Simulation summary

Formula	Space group	System	Theory	²⁷Al quadrupolar coupling constant [MHz]	Local spin population from Voronoi analysis [electrons]
α-Al₂O₃	-	aluminum-site phosphorus (P_Al), charge -1, spin 1/2, about C3 symmetry, nucleus: Al with 6 O at 1.84 to 1.98 Å, 3.19 Å from the atom with the most spin, mean of 3 alike	PBEsol on HSE06 geometries	-3.82	0.000
wurtzite AlN	#186	nitrogen-site arsenic (As_N), charge +1, spin 1/2, about C3v symmetry, nucleus: Al with 4 N at 1.90 to 1.91 Å, 3.13 Å from the atom with the most spin	PBEsol on HSE06 geometries	1.14	0.005